Simulation summary

At the DFT-r2SCAN level, an O atom (bonded to 2 Ga and 1 Zn; 3.14 Å from the defect) at interstitial H (charge +1; as a hydroxyl; nearest metals Zn at 2.5 Å, Ga at 2.5 Å, Zn at 2.5 Å, Ga at 2.7 Å and Zn at 3.0 Å) in low-density a-InGaZnO4 model with ρ = 5.53 g·cm⁻³ (remark: such values missed their lab check; a learned potential made the glass) shows a C_Q (e²qQ/h) of ¹⁷O of 5.35 MHz and an asymmetry parameter η of the electric field gradient tensor of 0.63.